First-principles data

rev-vdW-DF2 predicts that the band of the torsion of OH bonded to Hf (one mode per cell) at the reacting site before the step Hf-O-H* + ZnEt2 → Hf-O-ZnEt* + C2H6 (earlier: HfCl4 binds at O-H and loses Cl as HCl, then H2O replaces the grafted group's Cl with OH, releasing HCl (three times)) on α-cristobalite SiO$_{2}$(101) with a single-silanol density of 4.9 nm⁻² (1.6 nm² supercell) (remark: not checked against measurements; less sure, as it couples to atoms that were held) has an IR intensity per cell with the field normal to the surface of 17 km/mol.